- CuAuCaGe₂ in I4̄m2, No. 119: PET-OMat-S (machine-learned potential) (remark: without LO-TO splitting) highest zone-center phonon frequency 240 cm-1